Calculated properties

r2SCAN+rVV10 gives a ferroelectric Pca2_1 HfO<sub>2</sub>(001) film sandwiched between Hf(0001) electrodes under short-circuit conditions (8-cation-layer monodomain film, sharp interfaces, hcp Hf electrodes strained to the film lattice, P referenced to cubic fluorite) (remark: not checked against measurements) a lower principal strain of the electrode to fit the film (positive if tensile) of -5.6 % and a higher principal strain of the electrode to fit the film (positive if tensile) of -5.3 %.
r2SCAN+rVV10 gives a ferroelectric Pca2_1 Hf<sub>0.5</sub>Zr<sub>0.5</sub>O<sub>2</sub>(111) film sandwiched between Ru(0001) electrodes under short-circuit conditions (abrupt monodomain MFM stack, ordered alloy of 10 cation layers, hcp Ru strained to the ferroelectric's lattice, P with respect to cubic fluorite) (remark: not checked against measurements) a lower principal strain of the electrode to fit the film (positive if tensile) of -0.1 % and a higher principal strain of the electrode to fit the film (positive if tensile) of 2.6 %.